Relaxed structures from a DFT study of the step AlMe2* → AlMe* + Me* (earlier: AlMe3 monomer dissociates at its bond to Me) on bare Ru(0001)

They can include metastable forms, forms that only their symmetry keeps from distorting, and reference structures, such as a clean host or a free molecule. Many lattices were held, and may come from another functional. Learned potentials proposed many of the starting structures, and made any amorphous part.

A slab (1 Al, 3 C, 9 H and 64 Ru atoms), relaxed in r2SCAN+rVV10 with the first 32 atoms held:
77
Lattice="10.788 0 0 -5.394 9.3427 0 0 0 21" pbc="T T F"
Ru 0 1.557 4.75
Ru 2.697 1.557 4.75
Ru 5.394 1.557 4.75
Ru 8.091 1.557 4.75
Ru -1.348 3.893 4.75
Ru 1.349 3.893 4.75
Ru 4.046 3.893 4.75
Ru 6.743 3.893 4.75
Ru -2.697 6.229 4.75
Ru 0 6.229 4.75
Ru 2.697 6.229 4.75
Ru 5.394 6.229 4.75
Ru -4.045 8.564 4.75
Ru -1.348 8.564 4.75
Ru 1.349 8.564 4.75
Ru 4.046 8.564 4.75
Ru 1.349 0.779 6.876
Ru 4.045 0.779 6.876
Ru 6.743 0.779 6.876
Ru 9.44 0.779 6.876
Ru 0 3.114 6.876
Ru 2.697 3.114 6.876
Ru 5.394 3.114 6.876
Ru 8.091 3.114 6.876
Ru -1.348 5.45 6.876
Ru 1.349 5.45 6.876
Ru 4.046 5.45 6.876
Ru 6.743 5.45 6.876
Ru -2.697 7.786 6.876
Ru 0 7.786 6.876
Ru 2.697 7.786 6.876
Ru 5.394 7.786 6.876
Ru 2.71 1.547 9.002
Ru 5.399 1.549 9.004
Ru 0.006 1.558 9.003
Ru 8.095 1.559 8.997
Ru -1.345 3.88 8.99
Ru 1.356 3.894 8.979
Ru 4.056 3.89 9.004
Ru 6.75 3.892 8.977
Ru -2.694 6.224 9.005
Ru 0.015 6.218 8.999
Ru 2.706 6.223 8.976
Ru 5.406 6.221 9.003
Ru -4.046 8.559 8.99
Ru -1.343 8.564 9.001
Ru 1.363 8.566 9
Ru 4.051 8.551 8.983
Ru 1.336 0.791 11.049
Ru 4.052 0.819 11.048
Ru 2.698 3.071 11.038
Ru 5.403 3.097 11.043
Ru 6.727 5.419 11.04
Ru 5.419 7.806 11.038
Ru 9.447 0.736 11.062
Ru 6.758 0.799 11.05
Ru 0.034 3.12 11.065
Ru 8.064 3.126 11.071
Ru 1.381 5.431 11.074
Ru -1.348 5.469 11.072
Ru 4.055 5.458 11.089
Ru -2.681 7.764 11.078
Ru -0.036 7.787 11.058
Ru 2.712 7.774 11.078
C 2.708 6.212 12.761
C -1.353 7.03 12.775
Al 9.448 2.275 13.06
H 1.812 5.685 13.177
H 3.594 5.705 13.213
H -1.337 6.009 13.219
H 2.693 7.246 13.186
H -2.241 7.546 13.213
H -0.461 7.567 13.183
C 9.439 2.311 15.011
H 9.41 1.297 15.422
H -0.452 2.804 15.4
H 8.565 2.852 15.388

A slab (1 Al, 3 C, 9 H and 64 Ru atoms), relaxed in rev-vdW-DF2 with the first 32 atoms held:
77
Lattice="10.788 0 0 -5.394 9.3427 0 0 0 21" pbc="T T F"
Ru 0 1.557 4.75
Ru 2.697 1.557 4.75
Ru 5.394 1.557 4.75
Ru 8.091 1.557 4.75
Ru -1.348 3.893 4.75
Ru 1.349 3.893 4.75
Ru 4.046 3.893 4.75
Ru 6.743 3.893 4.75
Ru -2.697 6.229 4.75
Ru 0 6.229 4.75
Ru 2.697 6.229 4.75
Ru 5.394 6.229 4.75
Ru -4.045 8.564 4.75
Ru -1.348 8.564 4.75
Ru 1.349 8.564 4.75
Ru 4.046 8.564 4.75
Ru 1.349 0.779 6.876
Ru 4.045 0.779 6.876
Ru 6.743 0.779 6.876
Ru 9.44 0.779 6.876
Ru 0 3.114 6.876
Ru 2.697 3.114 6.876
Ru 5.394 3.114 6.876
Ru 8.091 3.114 6.876
Ru -1.348 5.45 6.876
Ru 1.349 5.45 6.876
Ru 4.046 5.45 6.876
Ru 6.743 5.45 6.876
Ru -2.697 7.786 6.876
Ru 0 7.786 6.876
Ru 2.697 7.786 6.876
Ru 5.394 7.786 6.876
Ru 2.708 1.549 9.007
Ru 5.399 1.549 9.01
Ru 0.006 1.558 9.009
Ru 8.093 1.559 9.002
Ru -1.346 3.881 8.994
Ru 1.355 3.894 8.986
Ru 4.054 3.89 9.01
Ru 6.749 3.893 8.984
Ru -2.696 6.223 9.011
Ru 0.013 6.219 9.006
Ru 2.705 6.223 8.984
Ru 5.406 6.222 9.009
Ru -4.048 8.56 8.996
Ru -1.343 8.564 9.007
Ru 1.361 8.566 9.006
Ru 4.05 8.551 8.99
Ru 9.445 0.739 11.076
Ru 1.338 0.788 11.065
Ru 4.05 0.817 11.064
Ru 6.755 0.796 11.067
Ru 0.031 3.12 11.078
Ru 2.698 3.073 11.055
Ru 5.403 3.097 11.058
Ru 8.066 3.126 11.084
Ru 1.379 5.432 11.091
Ru 6.725 5.423 11.058
Ru -1.348 5.465 11.087
Ru 4.054 5.456 11.103
Ru -2.685 7.768 11.092
Ru -0.033 7.788 11.074
Ru 2.71 7.775 11.093
Ru 5.419 7.803 11.055
C 2.709 6.214 12.778
C -1.353 7.029 12.789
Al 9.446 2.279 13.088
H 1.807 5.682 13.2
H 3.603 5.703 13.233
H -1.337 5.999 13.237
H 2.694 7.256 13.206
H -2.25 7.547 13.229
H -0.456 7.57 13.204
C 9.44 2.322 15.051
H -0.442 2.819 15.436
H 8.559 2.869 15.427
H 9.41 1.3 15.464

A slab (1 Al, 3 C, 9 H and 64 Ru atoms), relaxed in PBEsol with the first 32 atoms held:
77
Lattice="10.788 0 0 -5.394 9.3427 0 0 0 21" pbc="T T F"
Ru 0 1.557 4.75
Ru 2.697 1.557 4.75
Ru 5.394 1.557 4.75
Ru 8.091 1.557 4.75
Ru -1.348 3.893 4.75
Ru 1.349 3.893 4.75
Ru 4.046 3.893 4.75
Ru 6.743 3.893 4.75
Ru -2.697 6.229 4.75
Ru 0 6.229 4.75
Ru 2.697 6.229 4.75
Ru 5.394 6.229 4.75
Ru -4.045 8.564 4.75
Ru -1.348 8.564 4.75
Ru 1.349 8.564 4.75
Ru 4.046 8.564 4.75
Ru 1.349 0.779 6.876
Ru 4.045 0.779 6.876
Ru 6.743 0.779 6.876
Ru 9.44 0.779 6.876
Ru 0 3.114 6.876
Ru 2.697 3.114 6.876
Ru 5.394 3.114 6.876
Ru 8.091 3.114 6.876
Ru -1.348 5.45 6.876
Ru 1.349 5.45 6.876
Ru 4.046 5.45 6.876
Ru 6.743 5.45 6.876
Ru -2.697 7.786 6.876
Ru 0 7.786 6.876
Ru 2.697 7.786 6.876
Ru 5.394 7.786 6.876
Ru 2.708 1.548 8.982
Ru 5.4 1.548 8.986
Ru 0.007 1.558 8.984
Ru 8.094 1.559 8.977
Ru -1.345 3.881 8.969
Ru 1.356 3.895 8.964
Ru 4.054 3.889 8.986
Ru 6.75 3.893 8.961
Ru -2.696 6.222 8.985
Ru 0.015 6.219 8.982
Ru 2.705 6.223 8.954
Ru 5.406 6.223 8.985
Ru 4.05 8.55 8.967
Ru -4.047 8.56 8.97
Ru -1.343 8.566 8.981
Ru 1.363 8.565 8.981
Ru 9.447 0.74 11.024
Ru 1.332 0.792 11.015
Ru 4.051 0.822 11.012
Ru 6.756 0.798 11.017
Ru 0.032 3.119 11.028
Ru 2.697 3.07 11.007
Ru 5.404 3.096 11.008
Ru 8.065 3.124 11.033
Ru 1.377 5.428 11.046
Ru 6.723 5.419 11.008
Ru -1.35 5.472 11.042
Ru -2.682 7.764 11.042
Ru -0.04 7.787 11.029
Ru 2.711 7.779 11.046
Ru 5.419 7.806 11.005
Ru 4.06 5.455 11.055
C 2.717 6.215 12.647
C -1.361 7.029 12.676
Al 9.451 2.277 13.026
H 1.81 5.676 13.075
H 3.618 5.703 13.111
H -1.344 5.995 13.131
H 2.7 7.265 13.082
H -2.266 7.552 13.117
H -0.459 7.578 13.092
C 9.446 2.311 14.982
H 9.418 1.285 15.388
H -0.436 2.807 15.369
H 8.563 2.855 15.361

A slab (1 Al, 3 C, 9 H and 64 Ru atoms), relaxed in r2SCAN+rVV10 with the first 32 atoms held:
77
Lattice="10.788 0 0 -5.394 9.3427 0 0 0 18" pbc="T T F"
Ru 0 1.557 4.75
Ru 2.697 1.557 4.75
Ru 5.394 1.557 4.75
Ru 8.091 1.557 4.75
Ru -1.348 3.893 4.75
Ru 1.349 3.893 4.75
Ru 4.046 3.893 4.75
Ru 6.743 3.893 4.75
Ru -2.697 6.229 4.75
Ru 0 6.229 4.75
Ru 2.697 6.229 4.75
Ru 5.394 6.229 4.75
Ru -4.045 8.564 4.75
Ru -1.348 8.564 4.75
Ru 1.349 8.564 4.75
Ru 4.046 8.564 4.75
Ru 1.349 0.779 6.876
Ru 4.045 0.779 6.876
Ru 6.743 0.779 6.876
Ru 9.44 0.779 6.876
Ru 0 3.114 6.876
Ru 2.697 3.114 6.876
Ru 5.394 3.114 6.876
Ru 8.091 3.114 6.876
Ru -1.348 5.45 6.876
Ru 1.349 5.45 6.876
Ru 4.046 5.45 6.876
Ru 6.743 5.45 6.876
Ru -2.697 7.786 6.876
Ru 0 7.786 6.876
Ru 2.697 7.786 6.876
Ru 5.394 7.786 6.876
Ru 5.401 1.549 9.002
Ru 0.004 1.556 9.022
Ru 2.711 1.56 8.988
Ru 8.103 1.556 8.995
Ru -1.344 3.883 8.989
Ru 1.353 3.882 8.993
Ru 4.052 3.898 9.007
Ru 6.749 3.896 9.008
Ru -2.692 6.217 9.005
Ru 0.007 6.217 9.002
Ru 2.704 6.229 8.978
Ru 5.409 6.212 9.011
Ru -4.051 8.555 8.977
Ru -1.339 8.565 8.997
Ru 1.364 8.56 9.002
Ru 4.051 8.557 8.989
Ru 4.011 0.795 11.039
Ru 2.7 3.079 11.036
Ru 6.724 5.47 11.042
Ru -0.038 7.776 11.05
Ru 5.416 7.783 11.036
Ru 1.438 0.731 11.053
Ru 9.397 0.721 11.07
Ru 6.756 0.815 11.069
Ru 5.415 3.086 11.071
Ru 8.063 3.101 11.066
Ru 0.006 3.198 11.074
Ru 1.38 5.432 11.075
Ru -1.339 5.472 11.07
Ru 4.041 5.471 11.081
Ru -2.681 7.771 11.075
Ru 2.716 7.765 11.079
C 6.714 2.341 12.782
C 2.685 6.218 12.775
C -1.342 7.014 12.778
Al 0.056 1.537 12.909
H 6.738 1.309 13.206
H 5.815 2.839 13.216
H 7.603 2.868 13.202
H 1.794 5.693 13.197
H 3.577 5.708 13.211
H -1.314 5.982 13.203
H 2.678 7.251 13.199
H -2.22 7.521 13.236
H -0.44 7.54 13.177

A slab (1 Al, 3 C, 9 H and 64 Ru atoms), relaxed in rev-vdW-DF2 with the first 32 atoms held:
77
Lattice="10.788 0 0 -5.394 9.3427 0 0 0 18" pbc="T T F"
Ru 0 1.557 4.75
Ru 2.697 1.557 4.75
Ru 5.394 1.557 4.75
Ru 8.091 1.557 4.75
Ru -1.348 3.893 4.75
Ru 1.349 3.893 4.75
Ru 4.046 3.893 4.75
Ru 6.743 3.893 4.75
Ru -2.697 6.229 4.75
Ru 0 6.229 4.75
Ru 2.697 6.229 4.75
Ru 5.394 6.229 4.75
Ru -4.045 8.564 4.75
Ru -1.348 8.564 4.75
Ru 1.349 8.564 4.75
Ru 4.046 8.564 4.75
Ru 1.349 0.779 6.876
Ru 4.045 0.779 6.876
Ru 6.743 0.779 6.876
Ru 9.44 0.779 6.876
Ru 0 3.114 6.876
Ru 2.697 3.114 6.876
Ru 5.394 3.114 6.876
Ru 8.091 3.114 6.876
Ru -1.348 5.45 6.876
Ru 1.349 5.45 6.876
Ru 4.046 5.45 6.876
Ru 6.743 5.45 6.876
Ru -2.697 7.786 6.876
Ru 0 7.786 6.876
Ru 2.697 7.786 6.876
Ru 5.394 7.786 6.876
Ru 5.399 1.548 9.008
Ru 0.003 1.556 9.026
Ru 2.711 1.56 8.994
Ru 8.102 1.555 9.001
Ru -1.344 3.884 8.994
Ru 1.354 3.885 8.999
Ru 4.049 3.897 9.012
Ru 6.748 3.897 9.012
Ru -2.695 6.217 9.01
Ru 0.007 6.219 9.01
Ru 2.702 6.229 8.985
Ru 5.409 6.214 9.016
Ru -4.053 8.556 8.983
Ru -1.339 8.565 9.002
Ru 1.362 8.56 9.008
Ru 4.05 8.558 8.996
Ru 1.429 0.734 11.066
Ru 9.402 0.726 11.084
Ru 4.012 0.796 11.057
Ru 6.755 0.809 11.083
Ru 2.7 3.081 11.054
Ru 5.411 3.089 11.085
Ru 8.066 3.104 11.08
Ru 0.004 3.191 11.084
Ru 1.379 5.432 11.092
Ru -1.341 5.469 11.084
Ru 4.043 5.468 11.097
Ru 6.722 5.469 11.059
Ru -2.685 7.772 11.088
Ru -0.035 7.779 11.067
Ru 2.713 7.767 11.094
Ru 5.416 7.783 11.053
C 6.718 2.339 12.794
C 2.687 6.219 12.79
C -1.347 7.013 12.791
Al 0.053 1.54 12.961
H 6.741 1.299 13.224
H 5.812 2.843 13.231
H 7.613 2.871 13.218
H 1.791 5.688 13.219
H 3.588 5.707 13.229
H -1.321 5.973 13.22
H 2.68 7.261 13.218
H -2.236 7.522 13.249
H -0.441 7.545 13.198

A slab (1 Al, 3 C, 9 H and 64 Ru atoms), relaxed in PBEsol with the first 32 atoms held:
77
Lattice="10.788 0 0 -5.394 9.3427 0 0 0 18" pbc="T T F"
Ru 0 1.557 4.75
Ru 2.697 1.557 4.75
Ru 5.394 1.557 4.75
Ru 8.091 1.557 4.75
Ru -1.348 3.893 4.75
Ru 1.349 3.893 4.75
Ru 4.046 3.893 4.75
Ru 6.743 3.893 4.75
Ru -2.697 6.229 4.75
Ru 0 6.229 4.75
Ru 2.697 6.229 4.75
Ru 5.394 6.229 4.75
Ru -4.045 8.564 4.75
Ru -1.348 8.564 4.75
Ru 1.349 8.564 4.75
Ru 4.046 8.564 4.75
Ru 1.349 0.779 6.876
Ru 4.045 0.779 6.876
Ru 6.743 0.779 6.876
Ru 9.44 0.779 6.876
Ru 0 3.114 6.876
Ru 2.697 3.114 6.876
Ru 5.394 3.114 6.876
Ru 8.091 3.114 6.876
Ru -1.348 5.45 6.876
Ru 1.349 5.45 6.876
Ru 4.046 5.45 6.876
Ru 6.743 5.45 6.876
Ru -2.697 7.786 6.876
Ru 0 7.786 6.876
Ru 2.697 7.786 6.876
Ru 5.394 7.786 6.876
Ru 5.398 1.547 8.983
Ru 0.003 1.556 9.003
Ru 2.71 1.56 8.969
Ru 8.102 1.556 8.975
Ru -1.344 3.884 8.967
Ru 1.354 3.884 8.976
Ru 4.049 3.897 8.988
Ru 6.749 3.899 8.987
Ru -2.695 6.215 8.985
Ru 0.008 6.219 8.983
Ru 2.703 6.23 8.955
Ru 5.409 6.213 8.991
Ru -4.053 8.556 8.956
Ru -1.338 8.567 8.976
Ru 1.362 8.559 8.982
Ru 4.05 8.557 8.971
Ru 1.433 0.732 11.014
Ru 9.398 0.723 11.033
Ru 4.008 0.799 11.009
Ru 6.755 0.816 11.036
Ru 2.698 3.078 11.007
Ru 5.415 3.085 11.037
Ru 8.06 3.1 11.034
Ru 0.004 3.197 11.035
Ru 1.376 5.43 11.045
Ru -1.341 5.476 11.037
Ru 4.045 5.47 11.048
Ru 6.719 5.472 11.011
Ru -2.683 7.769 11.038
Ru -0.041 7.776 11.022
Ru 2.714 7.77 11.047
Ru 5.415 7.785 11.004
C 6.726 2.339 12.68
C 2.696 6.218 12.662
C -1.353 7.014 12.678
Al 0.053 1.541 12.874
H 6.749 1.292 13.113
H 5.816 2.847 13.124
H 7.63 2.871 13.108
H 1.795 5.679 13.097
H 3.605 5.703 13.107
H -1.324 5.968 13.112
H 2.689 7.267 13.097
H -2.247 7.527 13.14
H -0.441 7.552 13.087
